trigonal KCaAcCl6 (potassium calcium actinium chloride) [P-31c] by r²SCAN+rVV10 -> nearest neighbours (Ca–Cl) 2.73 Å, nearest neighbours (Ac–Cl) 2.89 Å, nearest neighbours (K–Cl) 3.11 Å
orthorhombic C7H16N2O9 [P21212] by r²SCAN+rVV10 -> nearest neighbours (H–O) 0.98 Å, nearest neighbours (H–N) 1.03 Å, nearest neighbours (C–H) 1.09 Å, nearest neighbours (C–O) 1.22 Å